First-principles data

ωB97X-D3(BJ) gives an intermediate of the gas-phase silylation Rh(CH2CHCHCH2)Cp + SiH4 → Rh(CH2CHCHCH2)(SiH3) + CpH (singlet, whose only reacting bonds are the old Rh-C and the new Rh-Si, off the path) a d(Rh–C) for the bond broken by the reaction of 2.18 Å, a MBO of the Rh–C bond that breaks in the reaction of 1.88, a d(H–Si) for the bond broken by the reaction of 2.16 Å, a MBO of the H–Si bond that breaks in the reaction of 0.20, a Rh–Si distance (bond formed in the reaction) of 2.30 Å and a bond order (Mayer) of the Rh–Si bond formed on going from reactants to products of 0.83.
ωB97X-D3(BJ) gives the transition state of the gas-phase ligand exchange Rh(CH2CHCHCH2)Cp + AlH3 → RhH(CH2CHCHCH2) + AlH2Cp (2-step reaction in the singlet state, step 1) a d(Rh–C) for the bond broken by the reaction of 2.17 Å, a MBO of the Rh–C bond that breaks in the reaction of 1.36, a d(Al–H) for the bond broken by the reaction of 1.61 Å, a MBO of the Al–H bond that breaks in the reaction of 0.79, a Rh–H distance (bond formed in the reaction) of 2.26 Å and a bond order (Mayer) of the Rh–H bond formed on going from reactants to products of 0.15.
ωB97X-D3(BJ) gives the reactant complex of the gas-phase ligand exchange Rh(CH2CHCH2)(CO)2 + BH3 → RhH(CO)2 + BH2CH2CHCH2 (singlet) a d(Rh–C) for the bond broken by the reaction of 2.16 Å, a MBO of the Rh–C bond that breaks in the reaction of 1.64, a d(B–H) for the bond broken by the reaction of 1.21 Å, a MBO of the B–H bond that breaks in the reaction of 0.95, a Rh–H distance (bond formed in the reaction) of 2.81 Å and a bond order (Mayer) of the Rh–H bond formed on going from reactants to products of 0.02.
ωB97X-D3(BJ) gives TS(Rh(CH$_2$CHCH$_2$)(CO)$_2$ + SiH$_4$ → Rh(SiH$_3$)(CO)$_2$ + CH$_3$CHCH$_2$, gas-phase silylation) (2-step reaction in the singlet state, step 2) a d(Rh–C) for the bond broken by the reaction of 2.15 Å, a MBO of the Rh–C bond that breaks in the reaction of 1.50, a d(H–Si) for the bond broken by the reaction of 2.59 Å, a MBO of the H–Si bond that breaks in the reaction of 0.04, a Rh–Si distance (bond formed in the reaction) of 2.36 Å and a bond order (Mayer) of the Rh–Si bond formed on going from reactants to products of 0.85.
ωB97X-D3(BJ) predicts that the metathesis reaction Rh(CH₂CHCH₂)(CO)₂ + AlCl₃ → RhCl(CO)₂ + Al(CH₂CHCH₂)Cl₂ in the gas phase has a length of the first reactant's rhodium–carbon bond undergoing reaction of 2.17 Å, a Mayer bond index for the Rh-C bond that reacts in the first reactant of 1.51, a Hirshfeld partial charge on the Rh atom of the first reactant of 0.16 e, a second reactant's reacting Al–Cl bond length of 2.07 Å, a Mayer bond order of the reacting Al-Cl bond in the second reactant of 1.27 and a charge on the aluminum centre in the second reactant by Hirshfeld partitioning of 0.54 e.
ωB97X-D3(BJ) predicts that the gas-phase ligand exchange RhCl3 + Al(C2H5)3 → Rh(C2H5)Cl2 + Al(C2H5)2Cl (remark: a ground state's spin is unsure) has a Rh-C bond length in the first product (bond formed by the reaction) of 1.96 Å, a MBO of the newly formed Rh–C bond in product 1 of 1.03 and a partial atomic charge (Hirshfeld) on Rh in product 1 of 0.39 e.
ωB97X-D3(BJ) gives gaseous Rh(CO)2(NO)⁻ (doublet, anion of: dicarbonyl(nitrosyl)rhodium) a r(Rh-C) (center to ligand) of 1.868 Å, a r(Rh-N) of 1.859 Å, a C-Rh-C bond angle of 97 ° and an angle subtended at Rh by C and N of 131 °.
ωB97X-D3(BJ) predicts that the ligand redistribution RhCl(CO)$_2$(g) + Zn(C$_2$H$_5$)$_2$(g) → Rh(C$_2$H$_5$)(CO)$_2$(g) + Zn(C$_2$H$_5$)Cl(g) has a Rh-C bond length in the first product (bond formed by the reaction) of 2.05 Å, a MBO of the newly formed Rh–C bond in product 1 of 0.75, a partial atomic charge (Hirshfeld) on Rh in product 1 of 0.14 e, a distance between the newly bonded Zn and Cl atoms in the second product of 2.11 Å, a second-product Mayer bond order for the newly created Zn–Cl bond of 1.02 and a Hirshfeld (stockholder) charge on the second product's Zn atom of 0.50 e.
ωB97X-D3(BJ) gives gaseous Rh(CO)2 (name: dicarbonylrhodium) a r(Rh-C) (center to ligand) of 1.875 Å and a C-Rh-C bond angle of 100 °.
ωB97X-D3(BJ) predicts that the transition state of the gas-phase ligand exchange Rh(CH2CHCHCH2)Cp + Al(CH3)3 → Rh(CH2CHCHCH2)(CH3) + Al(CH3)2Cp (2-step reaction in the singlet state, step 1) has a d(Rh–C) for the bond broken by the reaction of 2.22 Å, a MBO of the Rh–C bond that breaks in the reaction of 1.20, a d(Al–C) for the bond broken by the reaction of 2.00 Å, a MBO of the Al–C bond that breaks in the reaction of 0.92, a Rh–C distance (bond formed in the reaction) of 2.74 Å and a bond order (Mayer) of the Rh–C bond formed on going from reactants to products of 0.17.
ωB97X-D3(BJ) predicts that the transition structure for formation of RhH(CO)$_2$ and AlH$_2$(CH$_2$CHCH$_2$) via gas-phase ligand exchange of Rh(CH$_2$CHCH$_2$)(CO)$_2$ with AlH$_3$ (2-step reaction in the singlet state, step 1) has a d(Rh–C) for the bond broken by the reaction of 2.13 Å, a MBO of the Rh–C bond that breaks in the reaction of 1.80, a d(Al–H) for the bond broken by the reaction of 1.74 Å, a MBO of the Al–H bond that breaks in the reaction of 0.57, a Rh–H distance (bond formed in the reaction) of 1.78 Å and a bond order (Mayer) of the Rh–H bond formed on going from reactants to products of 0.40.
ωB97X-D3(BJ) predicts that gaseous RhMeF (name: fluoro(methyl)rhodium) has a r(Rh-C) of 1.965 Å, a r(Rh-F) of 1.890 Å and an angle subtended at Rh by C and F of 106 °.
ωB97X-D3(BJ) gives gaseous RhCp (name: (cyclopentadienyl)rhodium) a r(Rh-C) (center to ligand) of 2.250 Å.
ωB97X-D3(BJ) predicts that gaseous Rh(CO)3⁻ (singlet, anion of: tricarbonylrhodium) has a r(Rh-C) (center to ligand) of 1.893 Å and a C-Rh-C bond angle of 120 °.
ωB97X-D3(BJ) predicts that an intermediate of the gas-phase ligand exchange Rh(CH2CHCH2)3 + Al(CH3)2Cl → Rh(CH2CHCH2)2Cl + Al(CH2CHCH2)(CH3)2 (singlet, with both the old and the new bonds) has a d(Rh–C) for the bond broken by the reaction of 2.32 Å, a MBO of the Rh–C bond that breaks in the reaction of 0.65, a d(Al–Cl) for the bond broken by the reaction of 2.27 Å, a MBO of the Al–Cl bond that breaks in the reaction of 0.65, a Rh–Cl distance (bond formed in the reaction) of 2.48 Å and a bond order (Mayer) of the Rh–Cl bond formed on going from reactants to products of 0.46.
ωB97X-D3(BJ) predicts that the transition state of the gas-phase silylation Rh(cod)Cp + SiH4 → Rh(SiH3)(cod) + CpH (singlet path, step 2 of 2; cod: 1,5-cyclooctadiene) has a d(Rh–C) for the bond broken by the reaction of 2.28 Å, a MBO of the Rh–C bond that breaks in the reaction of 1.00, a d(H–Si) for the bond broken by the reaction of 2.61 Å, a MBO of the H–Si bond that breaks in the reaction of 0.04, a Rh–Si distance (bond formed in the reaction) of 2.27 Å and a bond order (Mayer) of the Rh–Si bond formed on going from reactants to products of 0.98.